[optB88-vdW on rev-vdW-DF2 geometries] bare Pt(111), ordered monolayer of the phosphonic acid C8H19O3P (R-PO(OH)2 → RPO3* + H2, R = octyl), 3.75 molecules per nm², 1 per cell (remark: not checked against measurements; noisy by about 0.05 eV): work function of the bare surface = 6.00 eV